Simulation summary

* Mg3SbBi in P3m1, -0.8% biaxial strain in the (0001) plane: DFT (PBE) energy relative to the unstrained cell 0.552 meV/atom, mean in-plane stress, positive in tension -0.719 GPa
* GaTaAs2Br2 in Pm, at 1 GPa: PBE+D3(BJ) lattice constant a 5.776 Å, lattice constant b 3.573 Å, lattice constant c 6.498 Å, density 6.958 g/cm³, mean distance to the nearest neighbour 2.587 Å, shortest distance from Ta to its first shell of neighbours 2.541 Å
* In2GaAlSe6 in P-6m2: SevenNet-l3i5 (machine-learned potential) shear modulus (Hill average) 15.41 GPa, Young's modulus (Hill average) 42.05 GPa, elastic constant C11 77.44 GPa, elastic constant C12 60.10 GPa, elastic constant C13 33.68 GPa, elastic constant C33 66.43 GPa
* osbornite (TiN), +1.5% biaxial strain in the (001) plane, other dimensions held: DFT-LDA density of states within about 0.2 eV of the Fermi level 0.410 states/eV per atom, mean Fermi velocity 7.199 10⁵ m/s, energy relative to the unstrained cell 10.17 meV/atom, mean in-plane stress, positive in tension 11.35 GPa
* HfSeS in P-3m1, +3% biaxial strain in the (0001) plane, other dimensions held: LDA (VWN) electron effective mass 0.56 m_e
* ScInGa2O6 in Cm: WC (remark: doubtful: it includes the strain energy of another functional's geometry) formation energy -2.14 eV/atom
* Cd5S3Se2 in R-3m: MACE-MPA-0 (machine-learned potential) volume 22.0 Å³/atom
* NiAs-type MoN, +2% uniaxial strain along [1-100]: DFT-LDA mean transverse strain -0.480 %